{"formula": "the gas-phase abstraction ZrF4 + CH3 → ZrF3 + CH3F", "xc": "ωB97X-D3(BJ)", "activation entropy ΔS‡ at 298 K and 1 bar for the doublet pathway from isolated reactants [J/(mol K)]": -108.9, "ZPE(TS) − ΣZPE(isolated reactants) for the doublet path [kJ/mol]": 13.6}